Calculated properties

| compound | symmetry | case | method | result |
|---|---|---|---|---|
| (01-12) YMo6Se8 surface | R-3, rhombohedral | Se-terminated, with half a plane of Se and Mo beneath | r2SCAN | isotropic part of the surface stress tensor (positive for tension) 0.9 N/m |
| GaSe0.625S0.375 | P6_3/mmc, hexagonal | random-alloy phase | r2SCAN+rVV10 | formation energy from the elements -0.71 eV/atom |
| BaCu2GeSe4 | P3_121, trigonal | La_Ba | DD-RSH-CAM | ε(+/0) − E_v 2.12 eV; E_c − ε(+/0) 0.01 eV |
| Rh2O3(II)-type aluminum(III) oxide | - | V_Al, growth conditions most conducive to defect formation | r2SCAN with HSE06 band edges | formation energy (E_F = E_g/2) 1.32 eV |
| (103) LaOs2Si2 surface | I4/mmm, tetragonal | Os-terminated, with Si beneath | r2SCAN | E_surf 1.80 J/m^2 |
| BaTi4O9 (BT4) | Pmmn, orthorhombic | H_i | r2SCAN with HSE06 band edges | ε(+/0) − E_v 3.86 eV; E_c − ε(+/0) 0.57 eV; ε(0/−) − E_v 4.00 eV; E_c − ε(0/−) 0.43 eV |
| (010) AgBiZrS4 surface | Imma, orthorhombic | terminated by half a plane of Bi, with S beneath | r2SCAN | isotropic part of the surface stress tensor (positive for tension) -0.1 N/m |
| Lu3AlO6 | Cmc2_1, orthorhombic | Lu_i, growth conditions most conducive to defect formation | r2SCAN with HSE06 band edges | ΔE_f(q = -3) with the Fermi energy at the VBM 25.56 eV |